| Crystal | Symmetry | System | Method | Remark | Result |
|---|---|---|---|---|---|
| Cr2TaAl5Ti | Cm, no. 8 | - | DFT-PBEsol | - | volume per atom 14.5 A^3/atom |
| CaPt4O8 | R-3m | - | DFT (LDA) | doubtful: it includes the strain energy of another functional's geometry | formation energy per atom -1.06 eV per atom |
| C20H18 | C2, no. 5 | - | r2SCAN+D4 | - | conduction-band effective mass 3.15 mₑ |
| GaBr2I | C2/m, no. 12 | in the ScBr2I lattice | MACE-MPA-0+D3(BJ) (machine-learned potential) | - | G_VRH 4.57 GPa; Young's modulus (Voigt–Reuss–Hill average) 11.41 GPa; Poisson's ratio (Hill) 0.249 |
| SnTi2Ba2O8 | C2/m, no. 12 | - | vdW-DF3-opt1 | - | volume per atom 15.1 A^3/atom |
| HgK2SiTe4 | I-42m, no. 121 | uniaxial strain ε = -0.75% along [001] | DFT-r2SCAN | - | conduction-band effective mass 0.33 mₑ |
| Al2AgAuO4 | P-6m2 | - | WC | - | conduction-band effective mass 0.53 mₑ |
| Co4Ru2WMo | Amm2, no. 38 | - | DFT-PBEsol | - | density of states N(E) averaged over approximately E_F ± 0.2 eV 0.808 states/eV per atom; degree of spin polarisation around E_F 2.24 %; maximum local spin moment 0.133 μ_B |